Simulation summary

At the r²SCAN+rVV10 level, a free-standing (101) film of 8 cation layers cut from polar orthorhombic (Pca21) ZrO2 (polar axis c, with 1 × (3 O replaced by 2 N) on each face per 37 Å² cell, faces named by its polarization as cut) (remark: not checked against measurements; the film left that phase as it relaxed, and what it became depends on the search) shows a spacing between cation layers 7 and 8 (counted from the polarization's positive face) of 1.391 Å.

At the r²SCAN+rVV10 level, a substrate-free HfO2 film 8 cation layers thick, cut parallel to the (100) plane of the tetragonal P42/nmc crystal (hkl in the 3.6 × 3.6 × 5.2 Å cell setting, O → 2 F substitution at a coverage of 3 per 37 Å² on each surface) (remark: not checked against measurements; it may have no barrier to the lower form; only metastable) shows a spacing between cation layers 7 and 8 (counted from the face with the higher vacuum level) of 1.699 Å.

At the r²SCAN+rVV10 level, a free-standing (110) film of 8 cation layers cut from polar orthorhombic (Pca21) Hf0.5Zr0.5O2 (polar axis c, Hf and Zr in alternate planes, with 3 × (O added as a peroxide) on each face per 37 Å² cell) (remark: not checked against measurements) shows a spacing between cation layers 7 and 8 (counted from the face with the higher vacuum level) of 1.646 Å.